Task: estimate the detailed balance with unit sticking on rev-vdW-DF2 result for N(CH3)3 adsorbed on Ni-terminated δ-Ni2Si(100) (axes b < a < c) (remark: this method missed its lab check on binding energies).
Answer: log10 of the desorption rate constant in s⁻¹ at 200 °C 1.7, log10 of the desorption rate constant in s⁻¹ at 300 °C 4.3 and log10 of the desorption rate constant in s⁻¹ at 400 °C 6.0

Q: What does detailed balance with unit sticking on optB88-vdW//rev-vdW-DF2 give for Ru(Me-amd)2(CO)2 adsorbed on Ru(0001) (Me-amd: N,N'-dimethylacetamidinate) (remark: the same calculation in rev-vdW-DF2 missed its lab check on binding energies)?
A: The log10 of the desorption rate constant in s⁻¹ at 200 °C is -13.4, the log10 of the desorption rate constant in s⁻¹ at 300 °C is -7.0 and the log10 of the desorption rate constant in s⁻¹ at 400 °C is -2.4.

Task: estimate the detailed balance with unit sticking on rev-vdW-DF2 result for Al(C2H5)F2 adspecies on the Al termination of RuAl(100) (remark: this method missed its lab check on binding energies).
Answer: log10 of the desorption rate constant in s⁻¹ at 200 °C -7.6, log10 of the desorption rate constant in s⁻¹ at 300 °C -3.1 and log10 of the desorption rate constant in s⁻¹ at 400 °C 0.0

Q: What does detailed balance with unit sticking on RPBE//rev-vdW-DF2 give for CO on Co/Si-terminated CoSi(100) (remark: the same calculation in rev-vdW-DF2 missed its lab check on binding energies)?
A: The log10 of the desorption rate constant in s⁻¹ at 200 °C is -1.7, the log10 of the desorption rate constant in s⁻¹ at 300 °C is 1.3 and the log10 of the desorption rate constant in s⁻¹ at 400 °C is 3.4.

Task: estimate the detailed balance with unit sticking on r2SCAN+rVV10//rev-vdW-DF2 result for MoOI4 adsorbed on the Si-terminated (10-11) surface of hexagonal MoSi2 (remark: the same calculation in rev-vdW-DF2 missed its lab check on binding energies).
Answer: log10 of the desorption rate constant in s⁻¹ at 200 °C -27.1, log10 of the desorption rate constant in s⁻¹ at 300 °C -19.1 and log10 of the desorption rate constant in s⁻¹ at 400 °C -13.5

Task: estimate the detailed balance with unit sticking on optB88-vdW//rev-vdW-DF2 result for Co(CO)4 on Al/Co-terminated CoAl(110) (remark: the same calculation in rev-vdW-DF2 missed its lab check on binding energies; some starts fell apart, so it may be short-lived).
Answer: log10 of the desorption rate constant in s⁻¹ at 200 °C -20.9, log10 of the desorption rate constant in s⁻¹ at 300 °C -14.0 and log10 of the desorption rate constant in s⁻¹ at 400 °C -9.2

Q: What does detailed balance with unit sticking on r2SCAN+rVV10//rev-vdW-DF2 give for N2 adspecies on the Si termination of CoSi2(111) (remark: the same calculation in rev-vdW-DF2 missed its lab check on binding energies)?
A: The log10 of the desorption rate constant in s⁻¹ at 200 °C is 12.3, the log10 of the desorption rate constant in s⁻¹ at 300 °C is 12.3 and the log10 of the desorption rate constant in s⁻¹ at 400 °C is 12.3.

Task: estimate the detailed balance with unit sticking on rev-vdW-DF2 result for AlH2Cl_ads on copper (111) (remark: this method missed its lab check on binding energies).
Answer: log10 of the desorption rate constant in s⁻¹ at 200 °C 0.0, log10 of the desorption rate constant in s⁻¹ at 300 °C 2.9 and log10 of the desorption rate constant in s⁻¹ at 400 °C 4.8

Task: estimate the detailed balance with unit sticking on optB88-vdW//rev-vdW-DF2 result for the cyclic adsorbate CH(SiI3)CHCHCHCH on the Si termination of TiSi(210) (lattice constants a > c > b) (remark: the same calculation in rev-vdW-DF2 missed its lab check on binding energies).
Answer: log10 of the desorption rate constant in s⁻¹ at 200 °C -5.1, log10 of the desorption rate constant in s⁻¹ at 300 °C -1.1 and log10 of the desorption rate constant in s⁻¹ at 400 °C 1.7

Q: What does detailed balance with unit sticking on rev-vdW-DF2 give for IrO3 adsorbed on Ir(211) (remark: this method missed its lab check on binding energies)?
A: The log10 of the desorption rate constant in s⁻¹ at 200 °C is -29.2, the log10 of the desorption rate constant in s⁻¹ at 300 °C is -21.0 and the log10 of the desorption rate constant in s⁻¹ at 400 °C is -15.3.

Q: What does detailed balance with unit sticking on rev-vdW-DF2 give for cyclo-C(CH2CH3)CH2CH2CH2CH adsorbed on Co(0001) (remark: this method missed its lab check on binding energies)?
A: The log10 of the desorption rate constant in s⁻¹ at 200 °C is 6.1, the log10 of the desorption rate constant in s⁻¹ at 300 °C is 8.2 and the log10 of the desorption rate constant in s⁻¹ at 400 °C is 9.7.

Q: What does detailed balance with unit sticking on optB88-vdW//rev-vdW-DF2 give for CH3I adsorption on Ru/Si-terminated CsCl-type RuSi(110) (remark: the same calculation in rev-vdW-DF2 missed its lab check on binding energies)?
A: The log10 of the desorption rate constant in s⁻¹ at 200 °C is 7.1, the log10 of the desorption rate constant in s⁻¹ at 300 °C is 8.5 and the log10 of the desorption rate constant in s⁻¹ at 400 °C is 9.4.

Task: estimate the detailed balance with unit sticking on optB88-vdW//rev-vdW-DF2 result for CH2CHCCH adsorbed on Rh(211) (remark: the same calculation in rev-vdW-DF2 missed its lab check on binding energies).
Answer: log10 of the desorption rate constant in s⁻¹ at 200 °C -19.6, log10 of the desorption rate constant in s⁻¹ at 300 °C -12.9 and log10 of the desorption rate constant in s⁻¹ at 400 °C -8.1

Task: estimate the detailed balance with unit sticking on rev-vdW-DF2 result for N(CH3)3 on Al/Sc-terminated Al3Sc(111) (remark: this method missed its lab check on binding energies).
Answer: log10 of the desorption rate constant in s⁻¹ at 200 °C 6.6, log10 of the desorption rate constant in s⁻¹ at 300 °C 8.3 and log10 of the desorption rate constant in s⁻¹ at 400 °C 9.4

Task: estimate the detailed balance with unit sticking on rev-vdW-DF2 result for CO2/t-WSi2(112) (Si-terminated) (remark: this method missed its lab check on binding energies).
Answer: log10 of the desorption rate constant in s⁻¹ at 200 °C 6.4, log10 of the desorption rate constant in s⁻¹ at 300 °C 8.2 and log10 of the desorption rate constant in s⁻¹ at 400 °C 9.4

Task: estimate the detailed balance with unit sticking on rev-vdW-DF2 result for IrCp(CO)2 adsorbed on Al/Ir-terminated IrAl(110) (remark: this method missed its lab check on binding energies).
Answer: log10 of the desorption rate constant in s⁻¹ at 200 °C -11.2, log10 of the desorption rate constant in s⁻¹ at 300 °C -6.0 and log10 of the desorption rate constant in s⁻¹ at 400 °C -2.4